- gaseous [ZrPh4]2: PBE0-D3(BJ) shortest Zr-C distance (centre to ligand) 2.215 Å, longest Zr-C distance (centre to ligand) 2.514 Å, intrinsic atomic orbital charge on the central Zr 1.34 e, Bader charge on the central Zr 2.23 e, distance between the two central atoms 3.373 Å